Calculated properties

CoNbGe₂ (P4/nmm, #129), (100) surface plane, 7.4 Å film
functional: DFT-LDA
density of electronic states g(E) within roughly 0.2 eV on either side of the Fermi level: 0.692 states/eV per atom

ordered PbS₀.₆₂₅Se₀.₃₇₅ (P2/m, #10), phosphorus replacing selenium (P_Se) (site 1 of 2), 1 in 6
functional: HSE06 hybrid DFT
calculated largest eigenvalue gap in the neighborhood of the Fermi level: 0.547 eV
calculated highest occupied to lowest unoccupied eigenvalue gap: 0.000 eV

Ir₂Rh (Immm, #71), (001) surface plane, 4.0 Å film
functional: r2SCAN meta-GGA
calculated band gap: 0.00 eV

Ba₂Pt₆GaGe (R-3m, #166), rubidium replacing barium (Rb_Ba), 1 in 6
functional: r2SCAN+SOC
remark: doubtful: it includes the strain energy of another functional's geometry
substitution energy E_sub: 1.98 eV

NbMo₃S₄Se₄ (Pmm2, #25)
functional: HSE12s
density of electronic states g(E) within roughly 0.4 eV on either side of the Fermi level: 0.269 states/eV per atom

Ti₃VC₂N₂ (Cm, #8), neutral vacant nitrogen site (Va_N) (next to 5 Ti and 1 V), 32-atom cell
functional: HSE06 hybrid DFT
density of electronic states g(E) within roughly 0.4 eV on either side of the Fermi level: 0.317 states/eV per atom

ordered Ta₀.₆Nb₀.₄ (I4/mmm, #139), hafnium replacing tantalum (Hf_Ta) (next to 4 Nb and 4 Ta), 1 in 15
functional: r2SCAN meta-GGA
cell length a: 3.318 Å
unit-cell parameter c: 16.50 Å
⟨dNN⟩ (dopant site, 8-fold coordination): 2.920 Å
per-atom volume change ΔV/V0: 0.777 %

YPdAl₅ (P4/mmm, #123)
functional: r2SCAN meta-GGA
cell length a: 4.305 Å
unit-cell parameter c: 6.876 Å

GdAl₂Si₂ (P-3m1, #164), (11-20) surface plane, 8.3 Å film
functional: DFT (PBEsol)
magnetization M: 1.43 Bohr magnetons per atom

ScHf₂Pt₂ (P4/mbm, #127)
functional: vdW-DF2
density of electronic states g(E) within roughly 0.4 eV on either side of the Fermi level: 0.974 states/eV per atom

VRu₃Si₂ (P4/mmm, #123), neutral ruthenium-on-silicon antisite (Ru_Si), 24-atom cell, from the pure elements
functional: PET-OMat-S (machine-learned potential)
defect formation energy: 2.55 eV

PtPd6Au2 (C2/m), neutral Au vacancy, 36-atom cell, from the pure elements
functional: r2SCAN meta-GGA
defect formation energy: 1.36 eV

TiIrZn₂ (F-43m, #216), (110) surface plane, 12.9 Å film
functional: HSE06 hybrid DFT
remark: doubtful: the cells may differ in a second way, such as a distortion that only some of them made, so their differences needn't come from the stated change
workfunction: 4.39 eV

Y₇CoIrTe₂ (Cm, #8)
functional: DFT (PBEsol)
calculated band gap: 0.00 eV

Pt₃Au₂ (P-3m1, #164), neutral carbon interstitial defect (Cᵢ), 35-atom cell
functional: r2SCAN+SOC
density of electronic states g(E) within roughly 0.4 eV on either side of the Fermi level: 0.672 states/eV per atom

Ga₂Al₃BN₆ (R3, #146), neutral vacant aluminum site (Va_Al), 48-atom cell, from the pure elements
functional: DFT (PBEsol)
defect formation energy: 8.94 eV